Computed values

Ge vacancy close to the interface of a Si0.75Ge0.25 epilayer pseudomorphically strained to Si(001), depth in Si0.75Ge0.25 = 4.9 Å relative to interface 1, first-shell neighbours 1×Ge, 3×Si
functional: hybrid DFT (HSE06)
remark: one site in one model; one charge is only metastable; this method missed its lab check
position of the vertical +2 → +1 level above the top of the valence band of Si0.75Ge0.25: -0.08 eV
relaxation energy after the vertical transition from charge +2 to +1: 0.13 eV
position of the vertical +1 → +2 level above the top of the valence band of Si0.75Ge0.25: -0.30 eV
relaxation energy after the vertical transition from charge +1 to +2: 0.08 eV
ΔQ between the relaxed geometries of charge states +2 and +1: 3.7 amu^½ Å

H interstitial at the SiO2/Si0.75Ge0.25(110) interface (Si0.75Ge0.25 strained to Si), depth 0.6 Å in Si0.75Ge0.25 (interface 2), 2-fold Si coordination for q = +1, 1-fold for q = -1
functional: hybrid DFT (HSE06)
remark: one site in one model; a metastable level; this method missed its lab check; includes rebonding
position of the vertical +1 → 0 level above the top of the valence band of Si0.75Ge0.25: 0.93 eV
relaxation energy after the vertical transition from charge +1 to 0: 0.33 eV
position of the vertical 0 → +1 level above the top of the valence band of Si0.75Ge0.25: -0.23 eV
relaxation energy after the vertical transition from charge 0 to +1: 0.83 eV
ΔQ between the relaxed geometries of charge states +1 and 0: 4.3 amu^½ Å